Q: What does DFT-PBEsol give for rhombohedral Mo2AlC (molybdenum aluminum carbide) (R-3m) (keeping the Ti2AlC lattice)?
A: The electronic DOS in a window of about ±0.2 eV centered on the Fermi energy is 1.107 states/eV per atom and the mean Fermi velocity ⟨vF⟩ is 2.980 10⁵ m/s.

Task: estimate the revTPSS result for orthorhombic Y3GaSe2 (yttrium gallium selenide) (Immm) (-1% biaxial strain parallel to (001)).
Answer: electronic DOS in a window of about ±0.2 eV centered on the Fermi energy 0.221 states/eV per atom

Q: What does DFT-r2SCAN give for ZrCu2Hg (Fm-3m) (on the lattice of ZrCu2Zn)?
A: The electronic DOS in a window of about ±0.2 eV centered on the Fermi energy is 0.297 states/eV per atom and the mean Fermi velocity ⟨vF⟩ is 6.016 10⁵ m/s.

Q: What does DFT-r2SCAN give for cubic dicopper antimonide (Cu2Sb) (Fm-3m)?
A: The electronic DOS in a window of about ±0.2 eV centered on the Fermi energy is 0.360 states/eV per atom and the mean Fermi velocity ⟨vF⟩ is 9.389 10⁵ m/s.

Task: estimate the rVV10 result for hexagonal SnSTe (P6_3mc) (uniaxial strain ∥ [1-100]: -1%).
Answer: electronic DOS in a window of about ±0.2 eV centered on the Fermi energy 0.402 states/eV per atom, total energy per atom referenced to zero strain -0.006 meV atom⁻¹ and uniaxial stress (+ tensile, − compressive) -0.132 GPa

Task: estimate the DFT-r2SCAN result for trigonal Si3C (P3m1) (at a pressure of 5 GPa).
Answer: electronic DOS in a window of about ±0.2 eV centered on the Fermi energy 0.204 states/eV per atom, mean Fermi velocity ⟨vF⟩ 5.445 10⁵ m/s, intraband plasma frequency ωp (isotropic average) 3.477 eV, unscreened plasma energy in the basal plane 3.897 eV, c-axis Drude plasma frequency 2.427 eV and direction-averaged ρλ 23.76 10⁻¹⁶ Ω m²

Q: What does LDA (VWN) give for rhombohedral ZrTiBSe (R3m)?
A: The electronic DOS in a window of about ±0.2 eV centered on the Fermi energy is 0.504 states/eV per atom and the mean Fermi velocity ⟨vF⟩ is 3.538 10⁵ m/s.

Q: What does DFT-r2SCAN give for tetragonal Sc-Pd-Cu compound Sc3Pd2Cu (P4/mmm) (remark: doubtful: the average over energy may be far from the value at the Fermi level itself, and can even change the other way)?
A: The electronic DOS in a window of about ±0.2 eV centered on the Fermi energy is 0.684 states/eV per atom.